First-principles data

crystal; symmetry; case; functional; remark; highest phonon wavenumber at q = 0 (without LO–TO splitting) [cm⁻¹]; measured
HfNiBi; F-43m, cubic; +3% biaxial strain in the (110) plane; HSE06; without LO-TO splitting; 189; -
fergusonite YNbO4; C2/c, monoclinic; -; r2SCAN; without LO-TO splitting; 811; highest zone-centre phonon = 832 cm⁻¹ (M fergusonite (monoclinic), Raman-active modes only, Raman spectroscopy)